Simulation summary

Crystal & Symmetry & Theory & Average electron effective mass [m0] \\
\hline
C16H12CdN10S2 & P-1 & r2SCAN+rVV10 & 5.60 \\